crystal, case, theory, remark, result
"antipolar ZrO₂ (orthorhombic, Pbca, No. 61) with cation-site occupancies of 3.12% La and 3.12% Ga and a compensating O-site vacancy fraction of 1.56%", "fully relaxed Zr₃₀LaGaO₆₃ supercell, one special quasi-random structure", HSE06 on r2SCAN+rVV10 geometries, not checked against measurements, computed VBM–CBM gap (counting any defect levels) 5.21 eV
wurtzite AlN alloyed with La at 8.33% of the cation sites, "-1% biaxially strained (0001) film, disorder represented by a single Al₄₄La₄N₄₈ SQS, concerted polarization flip through the flat-layered hexagonal structure", HSE06 on r2SCAN+rVV10 geometries, -, computed VBM–CBM gap (at the transition state) 3.83 eV
180° wall between polar domains on the (213̄0) plane of wurtzite ZnO, "IDB* wall with one kink per 2.5 unit cells, moving by kink propagation, +4% biaxial strain in the basal plane", r2SCAN+rVV10, not checked against measurements; small changes of the gap are unreliable, "computed VBM–CBM gap (of a single domain, on the supercell's k-mesh) 1.24 eV; computed VBM–CBM gap (with the walls, on the supercell's k-mesh) 1.24 eV; E_VBM − E_VBM(single domain) 0.01 eV; CBO relative to a single domain 0.01 eV"
180° wall with an (100) wall plane in the polar o-phase (Pca2_1) of Hf₀.₅Zr₀.₅O₂, "with the tetragonal pattern kept and the polar layers in register, cations ordered in planes that alternate along b", HSE06 on r2SCAN+rVV10 geometries, not checked against measurements, "computed VBM–CBM gap (of a single domain, on the supercell's k-mesh) 5.72 eV; computed VBM–CBM gap (with the walls, on the supercell's k-mesh) 5.61 eV; E_VBM − E_VBM(single domain) 0.04 eV; CBO relative to a single domain -0.07 eV"